Simulation summary

compound; symmetry; system; functional; remark; result
a-In–Ga–Zn–O with cation ratio In:Ga:Zn = 4:2:3; -; "O atom (bonded to 2 In and 2 Zn; 3.50 Å from the defect) at interstitial H (charge -1; as H on metal; nearest metals Zn at 1.7 Å, Zn at 1.8 Å, In at 2.4 Å, In at 3.2 Å and Ga at 3.2 Å)"; r2SCAN; "such values missed their lab check; a learned potential made the glass; usually not the lowest form at this charge; includes a lasting rearrangement of the glass"; "¹⁷O C_Q -1.42 MHz; electric field gradient asymmetry parameter 0.88"
first intermediate of Ge–Sn bond scission in GeF3-SnH3 (GeSn cluster model) by HF in water; -; "3 further explicit waters, etchant at 1 mol/L, associative path; at this point: adduct"; ωB97M-V/SMD//B3LYP-D4; -; "Wiberg bond index of the Ge–Sn bond to the leaving group 0.81; intrinsic atomic orbital partial charge on the central germanium atom 1.33 e; q_IAO(leaving Sn) 0.70 e; Wiberg bond order of the new Ge–O bond 0.19"
ZrB2; P6/mmm, No. 191; AlB2-type crystal, [-12-10] shear loading on (10-11), cell otherwise free to relax; r2SCAN; -; E_strain at shear strain γ = 29.8% 532.8 meV per atom
adsorbed layer of I atoms on Al-terminated Ni2Al3(10-11); -; slab cell with a surface area of 1.21 nm²; harmonic free energies on r²SCAN+rVV10//rev-vdW-DF2; "not checked against measurements; rough, and ignores reactions; a lower bound, as no denser layer was counted"; "equilibrium surface coverage at 200 °C under 10 Pa of I2 7.4 per nm²; equilibrium surface coverage at 300 °C under 10 Pa of I2 7.4 per nm²; equilibrium surface coverage at 400 °C under 10 Pa of I2 7.4 per nm²"
layered hexagonal (held flat) AlN with Cr on 41.7% of the cation sites; -; stress-free, one quasi-random Al28Cr20N48 cell; HSE06 on r²SCAN+rVV10 geometries; "not checked against measurements; a structure wasn't relaxed in its final electronic state; an electronic state is unsure; a structure has almost no gap, so the k-mesh may be too coarse; sensitive to the k-mesh or electronic state"; energy relative to the wurtzite phase -37.8 meV per formula unit
an N vacancy near the interface of Si3N4 on the polar faces of GaN; -; 3.3 Å into the GaN from interface 2, the N face, (000-1), of GaN against Si3N4, at a site bonded to 4 Ga; HISS; "one site in one model; a metastable level in HSE06; the same calculation in HSE06 missed its lab check"; "defect transition level (+3/+2) above E_V of GaN 1.05 eV; defect transition level (+2/+1) above E_V of GaN 1.04 eV"
zincite (ZnO); -; P atom occupying an O lattice site; r²SCAN with HSE06 band edges; "an unsure finite-size correction; the host's gap may be too narrow; this method missed its lab check"; "(4+/0) level relative to the valence band maximum 1.25 eV; (4+/0) level's depth below the conduction band minimum 1.29 eV"
HfO2; Pca21; Ta on Hf's site; HSE06; "spin-orbit coupling matters here, and is left out; less sure for a partly filled d or f shell; an unsure finite-size correction; the host's gap may be too narrow; this method missed its lab check"; "(3−/5−) level relative to the valence band maximum 5.64 eV; (3−/5−) level's depth below the conduction band minimum 0.44 eV"
polar orthorhombic (Pca21) ZrO2 with Ni on 3.12% of the cation sites and compensating vacancies on 1.56% of the O sites; -; fully relaxed, one Zr31NiO63 SQS, lowest unconstrained polarization switching pathway found for 32 f.u.; LDA; "not checked against measurements; its saddle is one of uniform reversal"; ferroelectric switching energy barrier 26.9 meV per formula unit
amorphous Al2O3 with 7.2 OH per nm²; -; reaction O-H* + MoOCl4 → O-MoOCl3* + HCl, 1.11 nm² cell, gas at 10 Pa; transition-state theory on rev-vdW-DF2//r²SCAN+rVV10; "not checked against measurements; one patch of a glass that a learned potential made; other bonds change too; the slab has a lower form"; "E_A (Arrhenius) for volatile product desorption at 250 °C 0.36 eV; log10 of the desorption rate constant of the gaseous product in s⁻¹ at 250 °C 11.0"
Au; Fm-3m, No. 225; freestanding [111]-oriented nanowire, 0.77 nm in diameter,, 19 atoms per unit cell; RPBE on rescaled r²SCAN geometries; "this method missed its lab check on elements' work functions; partly reconstructed from the ideal cut"; workfunction ϕ 4.86 eV
gas-phase dissociative ionization e⁻ + Ga(EtCp) → Ga⁺ + EtCp + 2 e⁻; -; -; r²SCAN-D4//ωB97X-D3(BJ); not checked against measurements; thermochemical threshold at 0 K 9.64 eV